Simulation summary

When a (110)-oriented surface of V4Ru3Co [P4/mmm, #123] (8.4 Å thick layer) is calculated with r²SCAN (remark: doubtful), the net spin moment is 0.2 μB/atom.

When MgHg3STe3 [Cm, #8] is calculated with HSE, the theoretical band gap is 0.4 eV.

As measured, BaSnO3 (Pm-3m) has an ionisation energy of 7.01 eV. When the (11-20) surface of BaSnO3 [R-3] (11.4 Å film) is calculated with DFT-LDA, the E_vac − E_VBM is 5.9 eV.

When Sr2Au3AgGa4 [C222, #21] is calculated with r²SCAN+SOC, the near-Fermi-level density of states (DOS, window half-width ≈ 0.4 eV) is 0.430 states/eV per atom.

We ran rev-vdW-DF2 on the neutral molybdenum vacancy (V_{Mo}) (site 1 of 4) in Mo4S2SeTe5 [P3m1, #156] (36-atom supercell, elemental reference states) and found that its energy of formation is 3.5 eV.

We ran r²SCAN on a (010)-oriented surface of La2YRhPd2Sn3 [Amm2, #38] (6.5 Å thick layer) and found that its workfunction is 2.6 eV.

When a (11-20)-oriented surface of Fe3CoNi [R3m, #160] (7.4 Å thick layer) is calculated with GGA-PBEsol (remark: not the ground state), the E_surf is 2.7 J/m².

When Mg2PbSnTe4 [P2/m, #10] is calculated with GGA-PBEsol, the formation energy from the elements is -0.6 eV atom⁻¹.